Computed values

monoclinic HfO2 (space group P21/c), As on O's site, on the O site with 3 Hf neighbours at a mean 2.08 Å, net spin 0 μB at charge +1 and 1 μB at charge 0 by r²SCAN + one-dimensional multiphonon theory with HSE06 coupling (remark: it has rearranged away from the named sites; a lower electronic state was found; one charge is never the lowest (negative U); from an extrapolated curve; near or past the s-wave limit, so it only shows fast capture; depends on where the coupling is taken; such values missed their lab check badly, and real capture can be far faster) -> electron capture cross section by direct multiphonon emission at 300 K for the defect in charge state +1 1.3e-13 cm²
4H-SiC (space group P63mc), interstitial Si, net spin 1 μB at charge +3 and 0 μB at charge +2 by DD-r²SCAN + one-dimensional multiphonon theory with HSE06 coupling (remark: one charge is never the lowest (negative U); other routes probably dominate; the repulsion is overstated; such values missed their lab check badly, and real capture can be far faster) -> direct nonradiative multiphonon hole capture cross section at T = 300 K, initial charge state +2 1.9e-24 cm²